Calculated properties

hybrid DFT (HSE06) run on MgSO4 [Pmn21], neutral oxygen vacancy defect (v(O)) (site 3 of 3), 24 atoms per supercell, pure elements as reference finished: formation enthalpy = 3.52 eV
r²SCAN+D3(BJ) run on MoW4S6Te4 [Cm] finished: electron effective mass m* = 0.80 m₀
hybrid DFT (HSE06) run on PdNi3B2 (palladium nickel boride) [Fmm2], (110) slab, 5.6 Å slab (remark: doubtful: the cells may differ in a second way, such as a distortion that only some of them made, so their differences needn't come from the stated change) finished: near-Fermi-level density of states (DOS, window half-width ≈ 0.2 eV) = 0.420 states/eV per atom
DFT (r2SCAN) run on Ca5Ga3 [Fmmm], Sr substituting for Ca (4-fold site), 1 in 20 finished: substitution energy E_sub = 0.20 eV
MACE-MPA-0 (machine-learned potential) run on YbCd2 intermetallic [P63/mmc], (10-10) slab, 15.4 Å slab finished: surface energy σ = 0.57 J m-2
DFT (r2SCAN) run on La5Ir2O12 (lanthanum iridium oxide) [C2/m], tin-on-iridium substitution (Sn(Ir)), on 1 of 4 sublattice sites finished: cell parameter a = 12.94 angstrom, b-axis lattice constant = 6.197 angstrom, c = 7.702 angstrom, doped-site bond distance d_avg, averaged over the 6 nearest neighbours = 2.078 angstrom, ΔV/V (per-atom volumes) = 0.766 %
DFT (PBEsol) run on Ti2NbPt3 [Imma], (001) surface, 5.9 Å film finished: theoretical band gap = 0.00 eV
DFT (PBEsol) run on MgZnO2 [Cm], neutral O vacancy (site 1 of 6), 36-atom cell, from the pure elements finished: formation enthalpy = 5.41 eV
SG4 run on Pt2Ni6Ge3Si5 [Pm] finished: near-Fermi-level density of states (DOS, window half-width ≈ 0.4 eV) = 0.323 states/eV per atom
DFT (LDA) run on Au8Sn intermetallic [I4/mmm], (001) slab, 8.2 Å slab (remark: doubtful) finished: near-Fermi-level density of states (DOS, window half-width ≈ 0.2 eV) = 0.265 states/eV per atom
DFT (r2SCAN) run on NiAuSn4 intermetallic [P4/mmm], (101) slab, 7.4 Å slab finished: surface energy σ = 0.42 J m-2
GW (G0W0@r²SCAN) run on In2B5N7 [Cm], aluminum-on-boron substitution (Al(B)) (site 4 of 5), on 1 of 15 sublattice sites finished: theoretical maximum bandgap in the neighbourhood of the Fermi energy = 1.581 eV, theoretical gap between the highest occupied and lowest unoccupied levels = 1.581 eV
vdW-DF2 run on Cs2VF4 (cesium vanadium fluoride) [I4/mmm], (001) slab, 21.9 Å slab (remark: not the ground state; doubtful: it includes the strain energy of another functional's geometry) finished: surface energy σ = 0.17 J m-2
hybrid DFT (HSE06) run on Zn3Ga3Al intermetallic [R-3], neutral helium in an interstitial position (He(i)), 28 atoms per supercell, pure elements as reference (remark: doubtful: it includes the strain energy of another functional's geometry) finished: formation enthalpy = 2.27 eV
rVV10 run on ReMo3S7Te [Pm], neutral molybdenum vacancy defect (v(Mo)) (next to 4 S and 2 Te), 24-atom simulation cell finished: near-Fermi-level density of states (DOS, window half-width ≈ 0.4 eV) = 0.563 states/eV per atom, M_tot per cell = 0.000 μ_B, maximum local spin moment = 0.000 μ_B
hybrid DFT (HSE06) run on ZrTa2 [Fd-3m], neutral Ta vacancy, 24-atom cell finished: near-Fermi-level density of states (DOS, window half-width ≈ 0.4 eV) = 1.138 states/eV per atom
DFT (r2SCAN) run on Li2Ta2Se3S [P3m1], As substituting for Se (site 3 of 3), 1 in 12 finished: theoretical maximum bandgap in the neighbourhood of the Fermi energy = 0.738 eV, theoretical gap between the highest occupied and lowest unoccupied levels = 0.000 eV
PET-OMat-S (machine-learned potential) run on Ga5InPAs5 [Cm] finished: volume = 24.2 Å³ per atom
r²SCAN+SOC run on La3Zn2Ga [Cmmm], neutral La-on-Zn antisite, 24-atom cell, from the pure elements (remark: doubtful: it includes the strain energy of another functional's geometry) finished: formation enthalpy = 1.04 eV
DFT (PBEsol) run on BaMg2 intermetallic [P63/mmc], (10-10) slab, 5.7 Å slab finished: theoretical band gap = 0.00 eV
DFT (PBEsol) run on Hg3Cd5S4Se4 [R3m], neutral selenium self-interstitial (Se(i)), 48-atom simulation cell finished: greatest distance moved by any host atom = 1.028 angstrom
DFT (PBEsol) run on VF3 [Pnma], (001) surface, 7.8 Å film finished: net magnetic moment μ = 0.50 Bohr magnetons per atom
DFT (PBEsol) run on Sr2IrZn intermetallic [R3m], neutral iridium-on-zinc antisite (Ir(Zn)), 28 atoms per supercell, pure elements as reference finished: formation enthalpy = 0.35 eV
DFT (PBEsol) run on AuNb4SiC2(11-20) surface [P-6m2], 4.8 Å slab finished: near-Fermi-level density of states (DOS, window half-width ≈ 0.2 eV) = 0.556 states/eV per atom
DFT (r2SCAN) run on Mo6S7Br [P1], two dopants in close proximity finished: minimum distance between the two bromine atoms = 3.284 angstrom
DFT (r2SCAN) run on NbNi2 intermetallic [Fd-3m] finished: near-Fermi-level density of states (DOS, window half-width ≈ 0.4 eV) = 1.386 states/eV per atom
DFT (PBEsol) run on anatase TiO2, gadolinium-on-titanium substitution (Gd(Ti)), on 1 of 10 sublattice sites finished: substitution energy E_sub = 2.43 eV
DFT (r2SCAN) run on CoPd4Al5 [P4/mmm] finished: formation enthalpy = -0.82 eV per atom
DFT (PBEsol) run on Ir4Co intermetallic [I4/m], (110) slab, 4.2 Å slab finished: net magnetic moment μ = 0.26 Bohr magnetons per atom
DFT (PBEsol) run on Ca2RhAgN [P4/mmm], Cd substituting for Ca, 1 in 12 finished: substitution energy E_sub = 2.00 eV
r²SCAN+rVV10 run on Ba2SrRuO6 (barium strontium ruthenium oxide) [R-3], chlorine-on-oxygen substitution (Cl(O)), on 1 of 24 sublattice sites (remark: not the ground state) finished: near-Fermi-level density of states (DOS, window half-width ≈ 0.4 eV) = 0.306 states/eV per atom, spin polarisation in the vicinity of the Fermi level = 98.43 %, M_tot per cell = 9 μ_B, maximum local spin moment = 1.493 μ_B
PBEsol+DMFT run on MnCu3In4 intermetallic [I4/mmm] finished: largest local d moment surviving at long times in the paramagnet = 2.736 μ_B, highest instantaneous on-site magnetic moment of the d electrons = 3.050 μ_B